Calculated properties

At the HSE06 ΔSCF on r²SCAN geometries level, an O atom (neighbours Ga at 1.84 Å (which has 4 O), Zn at 1.98 Å (4 O), In at 2.11 Å (5 O); 3.14 Å from the defect) at an O vacancy (charge +2; the missing O was bonded to 2 In and 1 Ga; nearest metals In at 2.2 Å, Ga at 2.3 Å, Zn at 2.8 Å and In at 3.3 Å) in low-density amorphous InGaZnO4 (4.75 g/cm³) (remark: not checked against measurements; a learned potential made the glass; includes a lasting rearrangement of the glass; without the cell's charged background, about 0.2 eV higher per unit of positive charge) shows a core-electron binding energy shift ΔCEBE of O 1s from the O mean in the defect-free film of 0.15 eV.